First-principles data

Formula	System	Theory	Remark	Result
dried a-SiO2 substrate with strained Si exposed at the surface and free OH at 1.4 groups/nm²	reaction B2H6 → B2H5* + H* (in which further bonds part too, opening one of the surface's Si-O bonds), 1.45 nm² cell	r²SCAN+rVV10	one patch of a glass that a learned potential made; other bonds change too; the slab has a lower form	d(B–O) of the new bond in the product 1.38 Å; d(H–Si) of the new bond in the product 1.45 Å
a-Al2O3 (7.2 OH/nm²)	reaction HBpin → B(pin)* + H* (HBpin = pinacolborane), 1.11 nm² cell	r²SCAN+rVV10	one patch of a glass that a learned potential made; the product is barely a minimum; the slab has a lower form	d(B–O) of the new bond in the product 1.40 Å; d(H–Al) of the new bond in the product 1.59 Å